## B2 WMo (Pm-3m)
r2SCAN results
highest phonon frequency: 273 cm-1
mean phonon frequency: 183 cm-1
Debye temperature of the mean phonon frequency: 351 K
widest phonon gap: 0 cm-1
zero point energy: 34.0 meV/atom
isochoric specific heat at 298 K: 0.166 J/(g K)

## PdSeS (P212121)
r2SCAN and r2SCAN+rVV10 results
highest polar longitudinal frequency: 383 cm-1

## La2O(CN2)2 (C2/c), holes
r2SCAN with spin–orbit coupling results
highest power factor over relaxation time (300 K): 18 ×10¹⁰ W/(m K² s)
highest power factor over relaxation time (600 K): 35 ×10¹⁰ W/(m K² s)
highest power factor over relaxation time (900 K): 43 ×10¹⁰ W/(m K² s)

## CdSiAsP (I212121), holes
r2SCAN with spin–orbit coupling results
Seebeck coefficient at 300 K (doping 1e+18 per cm³): 397 μV/K
Seebeck coefficient at 300 K (doping 1e+19 per cm³): 224 μV/K
Seebeck coefficient at 300 K (doping 1e+20 per cm³): 133 μV/K
Seebeck coefficient at 300 K (doping 1e+21 per cm³): 73 μV/K

## FeNbTe3 (P21/m), at 300 K
r2SCAN+rVV10 results
median speed (heat carriers along the worst direction): 0.96 km/s
median lifetime (heat carriers along the worst direction): 63 ps

## Al2TiCl8 (C2/c)
r2SCAN+U+rVV10 results
isochoric specific heat at 298 K: 0.634 J/(g K)

## MnRh2Te2Se2 (C2/m), at 300 K
r2SCAN results
median speed (heat carriers along the worst direction): 1.0 km/s
median lifetime (heat carriers along the worst direction): 9.0 ps

## CsNa3Li12Ge4O16 (I4/m)
r2SCAN results
vibrational free energy (50 K): 69 meV/atom
vibrational free energy (100 K): 68 meV/atom
vibrational free energy (200 K): 59 meV/atom
vibrational free energy (298 K): 43 meV/atom
vibrational free energy (600 K): -41 meV/atom
vibrational free energy (1000 K): -207 meV/atom